vacancy-compensated Y-doped Pca2₁ Hf0.75Zr0.25O2, Y on 12.5% of cation sites and vacancies on 3.12% of O sites (0 GPa, one Hf21Zr7Y4O62 quasirandom supercell, spatially uniform +P to −P switching, tetragonal pathway) was studied in r2SCAN+rVV10 (remark: not checked against measurements), where its switching barrier equals 35.1 meV per formula unit, its energy of the reversed state relative to the start, with the dopants left in place equals 32.4 meV per formula unit and its spontaneous polarization (half the charge switched along c) equals 37.0 μC/cm².